Calculations on substitutional molybdenum in copper (Cu) (1/27 substitution) with WC (remark: doubtful) yield a net magnetic moment of the simulation cell (spin only) of 0.825 μ_B.
With r²SCAN+rVV10, we obtain for Hg substituting for In (4-fold site) in a sheet of ZnIn2S4 (1 in 8) (remark: doubtful: the moment doesn't fit the electron count, so bands are partly filled on this k-mesh) a net magnetic moment of the simulation cell (spin only) of 0.556 μ_B and a maximum local spin moment of 0.094 μ_B.
With r2SCAN, we obtain for S substituting for As (next to 2 B) in In2GaBAs4 in Pmm2 (1 in 16) a net magnetic moment of the simulation cell (spin only) of 0.926 μ_B and a maximum local spin moment of 0.316 μ_B.
With PBEsol+SOC, we obtain for a neutral bromine vacancy (site 2 of 2) in Na$_2$AgSbBr$_6$ in R3, #146 (30 atoms per supercell) a net magnetic moment of the simulation cell (spin only) of 0.997 μ_B, a maximum local spin moment of 0.313 μ_B and a maximum on-site orbital magnetic moment (absolute value) of 0.032 μ_B.